Computed values

| crystal | space group | theory | remark | highest Γ-point phonon frequency [cm⁻¹] |
|---|---|---|---|---|
| NbAl | Cmmm | r2SCAN | without LO-TO splitting | 321 |